Computed values

When a (101)-oriented film of ZnGa2S4 (thickness ≈ 9 Å, indices referred to the ordered cell, O substituted for the outermost S) is calculated with PBE, the ionization potential is 6.48 eV.
When Cu substituting for Fe (site 3 of 3) in Fe7Ru (P-6m2) (1 in 21) is calculated with r2SCAN (remark: doubtful), the change in volume per atom is 20.60 %.
When Cd2HgSTe2 (Imm2) is calculated with PBE0@PBE, the calculated smallest direct gap is 1.462 eV.
When the (11-20) surface of θ-TaN (P-6m2, no. 187) (thickness t = 8.8 Å) is calculated with PBEsol, the density of states within about 0.2 eV of the Fermi level is 0.507 states/eV per atom.
When ordered GaP0.5As0.5 (Pmc2_1, no. 26) is calculated with PBEsol (remark: doubtful), the static permittivity is 13.6.
We ran r2SCAN on the (100) surface of KCdSb (P4/nmm, no. 129) (thickness t = 14.4 Å) and found that its mean distance to the nearest neighbour is 3.111 Å, its distance between the film's outermost nuclei is 12.28 Å and its shortest distance between two atoms is 2.806 Å.
We ran LDA on the (11-20) surface of Sn3SeTe2 (P-3m1, no. 164) (thickness t = 8.9 Å) and found that its ionization potential is 4.85 eV.
We ran PET-OMat-S (machine-learned potential) on the (11-20) surface of CdSiCTe (R3m, no. 160) (thickness t = 7.8 Å) and found that its surface energy is 0.38 J/m².
We ran HSE06 on a sheet of Sb2Se3 (Pnma) (1 layer) (remark: doubtful: the step to a band edge, which was taken from another method's bands, may not hold here) and found that its calculated band gap is 1.37 eV. As measured, bulk Sb2Se3 (orthorhombic, Pnma) has a band gap of 1.2 eV (0 K, approximate).
When HfZr3Al4N8 (P-3m1) is calculated with PBE, the energy of formation is -1.15 eV per atom.
When a neutral N vacancy in rock-salt ZrN (Fm-3m) (32-atom cell) is calculated with r2SCAN, the density of states within about 0.4 eV of the Fermi level is 0.347 states/eV per atom.
We ran revTPSS on ilmenite-type ZnTiO3 and found that its calculated widest gap near the Fermi level is 3.196 eV and its calculated gap between filled and empty levels is 3.196 eV. As measured, ZnTiO3 (R-3) has a band gap of 3.06 eV.
We ran LDA on a neutral Ge vacancy in SnGeO4 (Cmmm) (24-atom cell, from the pure elements) and found that its defect formation energy is 12.41 eV.
We ran HSE06 on an iron dopant on a manganese site in MgMnO2 (C2/m, no. 12) (1 out of 8) and found that its calculated widest gap near the Fermi level is 3.311 eV, its calculated gap between filled and empty levels is 3.311 eV, its net spin moment of the cell is 1 μB and its largest spin moment on one atom is 4.533 μB.
We ran PET-OMat-S (machine-learned potential) on the (010) surface of Ti2SiGe (C2/m) (7.3 Å film) and found that its surface energy is 1.54 J/m².
We ran r2SCAN on the (11-20) surface of Y2C electride (R-3m, no. 166) (thickness t = 7.2 Å) and found that its density of states within about 0.2 eV of the Fermi level is 0.738 states/eV per atom.
When TlGaTeS (R3m, no. 160) is calculated with LDA (remark: doubtful), the mean Fermi velocity is 3.833 10⁵ m/s.
When the (100) surface of PdNi5 (C2/m, no. 12) (thickness t = 6.2 Å) is calculated with PBE, the density of states within about 0.2 eV of the Fermi level is 1.940 states/eV per atom, the spin polarisation near the Fermi level is -84.38 % and the largest spin moment on one atom is 0.757 μB.
When the (11-20) surface of RuIrCo (P3m1) (3.9 Å film) is calculated with LDA, the spin polarisation near the Fermi level is -13.52 % and the largest spin moment on one atom is 1.361 μB.
We ran PBE+D3(BJ) on a two-dimensional structure of Zr3S4Se2 (C2/m, no. 12) (layer number N = 1) and found that its calculated band gap is 0.70 eV.
We ran RPBE on the (110) surface of SrHg (Pm-3m) (14.2 Å film) and found that its surface energy is 0.70 J/m².
We ran PBEsol on CsRbSnBr3I3 (C2, no. 5) (remark: doubtful: the gap is so narrow that the bands may be inverted) and found that its hole mass (harmonic mean over directions) is 0.642 m_e.
We ran PBE on a neutral Zn vacancy (site 3 of 5) in Cd2Zn5O7 (R3m) (42-atom cell) and found that its mean outward shift of the defect site's first shell of neighbours is 0.291 Å and its largest shift of a host atom is 0.321 Å.
We ran AM05 on a sheet of MoWS4 (C2/m) (2 layers) and found that its ionization potential is 5.37 eV.